In3As2 (R-3m, no. 166) by HSE (remark: without LO-TO splitting) → top optical phonon 152 cm⁻¹
ZrV2C2 (Immm) by HSE (remark: without LO-TO splitting) → top optical phonon 698 cm⁻¹
B2 PdIn, [110] axis strained by +1.6%, remaining dimensions unchanged by DFT-LDA (remark: without LO-TO splitting) → top optical phonon 150 cm⁻¹
cooperite (PtS), [100] axis strained uniaxially by -1% by r²SCAN (remark: without LO-TO splitting) → top optical phonon 474 cm⁻¹
Ti2VC3 (Immm) by GGA-PBEsol (remark: without LO-TO splitting) → top optical phonon 697 cm⁻¹
Be2SnSiAs4 (I-4), -1.6% biaxial strain in the (110) plane by r²SCAN (remark: without LO-TO splitting) → top optical phonon 571 cm⁻¹
Rb2LiSb (F-43m, no. 216) by optB88-vdW (remark: without LO-TO splitting) → top optical phonon 170 cm⁻¹
CsZnTlH4 (I4mm, no. 107) by HSE (remark: without LO-TO splitting) → top optical phonon 1415 cm⁻¹
ZrTi2CuN (P4/mmm) by PET-OMAD-S (machine-learned potential) (remark: without LO-TO splitting) → top optical phonon 699 cm⁻¹
PdNiAuIn (Pmmm, no. 47) by GGA-PBEsol (remark: without LO-TO splitting) → top optical phonon 205 cm⁻¹
F (P63/m), at 2 GPa by HSE06+D3 (remark: without LO-TO splitting) → top optical phonon 1105 cm⁻¹
Hf2S (P6_3/mmc, no. 194), [11-20] axis strained uniaxially by +2.4% by AM05 (remark: without LO-TO splitting) → top optical phonon 324 cm⁻¹